According to HSE, BiAlO₃ (space group R-3, no. 148) has a volume per atom of 16.6 Å³/atom.

According to r²SCAN+rVV10, Be₃(SH)₂Se₂ (space group Fdd2, no. 43) has a volume per atom of 15.9 Å³/atom.

At the r²SCAN level, Be₆W₅O₂₀(O₂)₂ (space group P-4, no. 81) shows a volume per atom of 20.8 Å³/atom.

At the r²SCAN level, NaCaSbO₄ (space group P2₁/c, no. 14) shows a volume per atom of 13.0 Å³/atom.

At the r²SCAN+rVV10 level, RbTa₇Mo₂N₁₀ (space group P6₃/mmc, no. 194) shows a volume per atom of 11.1 Å³/atom.

According to r²SCAN, Li4Ag5CuCd4In8Ga2S24 (space group P-4) has a volume per atom of 23.4 Å³/atom.

At the r²SCAN+rVV10 level, Hf₂ZrO₅Se (space group P2₁/c, no. 14) shows a volume per atom of 12.3 Å³/atom.

At the r²SCAN+rVV10 level, Cs₆Hg₃F₂ (space group P4/mbm, no. 127) shows a volume per atom of 40.2 Å³/atom.